Simulation summary

1. fluorinated bixbyite Y2O3(111) surface (9.3 F/nm²), surface Y atom (bonded to 3 O and 3 F; 1.0 Å below the surface's top heavy atom; one of 2 alike): r2SCAN on r2SCAN+rVV10 geometries (remark: one of several forms of this termination) Y Bader charge (ground state) 2.28 e, Y Bader charge (core-hole state, incl. hole charge) 2.62 e, initial-state ΔBE(Y 3d5/2) range across like atoms (max − min) 0.09 eV